Within r2SCAN+rVV10 shifted to the HSE06 gap, monoclinic Sr2HgO2I2 [C2/m, no. 12] is found to have a refractive index nb at 589 nm of 2.09, a RI at 589 nm (59° from the c axis) of 2.11 and an index of refraction at 26° to the a-axis for a wavelength of 589 nm of 2.19.

C14H6AgN7O3 [Cm] was studied in r2SCAN+rVV10 shifted to the HSE06 gap, where its index of refraction at 4° to the a-axis for a wavelength of 589 nm equals 1.72, its refractive index nb at 589 nm equals 1.86 and its index of refraction at 589 nm almost perpendicular to the ab-plane equals 2.04.

Within r2SCAN+rVV10 shifted to the HSE06 gap, CsSmZnTe3 [Cmcm] is found to have a na(589 nm) of 3.06, a refractive index nb at 589 nm of 2.65 and a RI at 589 nm (along c) of 2.91.

Within r2SCAN+rVV10 shifted to the HSE06 gap, Li2Pd(OH)6·2H2O [P21/c] is found to have a refractive index along a* (λ = 589 nm) of 1.79, a RI at 589 nm (along c) of 1.83 and a refractive index nb at 589 nm of 1.86.